Computed values

| Formula | Symmetry | System | Method | Remark | Result | expt. |
|---|---|---|---|---|---|---|
| monoclinic Dy2MgTiO6 | P2_1/c | - | DFT-r2SCAN | - | density 7.30 g/cm³; energy above competing phases -6 meV/atom | - |
| lautite (CuAsS) | Pnma | - | r2SCAN+rVV10 | - | elongation of the equilibrium shape 1.01; flatness of the equilibrium shape 1.097; share of the equilibrium shape on its main form of face 22 %; mean surface energy of the equilibrium shape 0.63 J/m²; formation energy of a 5 nm particle -0.141 eV per atom; sphericity of the equilibrium shape 0.95 | - |
| NaCu7In8Te16 | I-4 | (114) surface | DFT-r2SCAN | - | surface energy 0.36 J/m2 | - |
| CuMg3O4 | I4/mcm | - | DFT-r2SCAN | - | density 4.49 g/cm³; energy above competing phases 20 meV/atom; cohesive energy 4.95 eV/atom | - |
| W2Be | I4/mcm | no spin | DFT-r2SCAN | - | calculated band gap 0.00 eV | - |
| pyrite-type palladium diarsenide | - | - | r2SCAN+rVV10 | - | bulk modulus 128 GPa | - |
| orthorhombic NiPdGe2 | Pmc2_1 | - | DFT-r2SCAN | - | bulk modulus 143 GPa | - |
| MgVO3 | P-1 | element: Li | DFT-r2SCAN | - | mean binding energy of Li in the voids 1.69 eV; mean voltage on filling with Li 1.69 V; swelling on filling with Li 4.1 %; Li atoms taken up per formula unit 0.5; energy above rivals once filled with Li 68 meV per atom | - |
| cubic Zr6Co16Ge7 | Fm-3m | (100)-oriented surface | DFT-r2SCAN | - | surface energy 2.02 J/m2 | - |
| orthorhombic MgV2O5 | Cmcm | - | r2SCAN+U (on a learned potential's structures, which DFT didn't relax again where its forces were small, with any size correction from that potential's own relaxations) | - | migration barrier for interstitial Cu along the easiest path 0.702 eV | - |
| B1 neodymium monotelluride | - | - | DFT-r2SCAN | - | shear modulus 25 GPa; Young's modulus 65 GPa | - |
| Gd12Nb3AsO28 | C2/m | - | DFT-HSE06 | - | calculated band gap 4.46 eV | - |
| triclinic Ti4SnO10 | P-1 | - | DFT-r2SCAN | - | electronic permittivity by r2SCAN 6.04 | - |
| δ-molybdenum mononitride | P6_3mc | - | DFT-r2SCAN | - | formation energy -0.52 eV/atom | MoN (phase not stated): formation enthalpy -70 kJ/mol |
| TaPd | P4/nmm | (001) surface | DFT-r2SCAN | on (001), C next to Pd, H to Pd and Ta | energy of CH4's fragments side by side in r2SCAN 0.61 eV | - |
| cubic SrMg3Zn12S16 | I-43m | (110)-oriented surface | DFT-r2SCAN | - | surface energy 0.47 J/m2 | - |